Computed values

Compound, Space group, Theory, Colour CIELAB (L*), Colour CIELAB (a*), Colour CIELAB (b*), Colour CIELAB (C*)
orthorhombic Ba3Au4In4, Immm, r²SCAN, 78, 0.00, -2, 2